Simulation summary

La₄P₃ (R3̄m, #166) | r2SCAN+rVV10 | logarithmic derivative of the magnetic moment with respect to volume -2.43 | bulk modulus under hydrostatic loading 50.9 GPa